First-principles data

| Compound | System | Method | Remark | (+6/+5) charge transition level above the VBM of amorphous La$_2$O$_3$ [eV] | (+5/+4) charge transition level above the VBM of amorphous La$_2$O$_3$ [eV] | (+4/+2) charge transition level above the VBM of amorphous La$_2$O$_3$ [eV] | (+2/0) charge transition level above the VBM of amorphous La$_2$O$_3$ [eV] |
|---|---|---|---|---|---|---|---|
| an O vacancy with 2 N in place of 2 O beside it near the interface of amorphous La2O3 on amorphous SiO2 | 1.8 Å into the amorphous La2O3 from interface 1 | TASK | one site in one model; involves a charge at which two N have bonded as N2 or its anion; the defect moves or rebonds away from this site; includes a wider rearrangement of the stack; an unsure charge correction; the same calculation in HSE06 missed its lab check | 1.90 | 2.13 | 1.90 | 2.62 |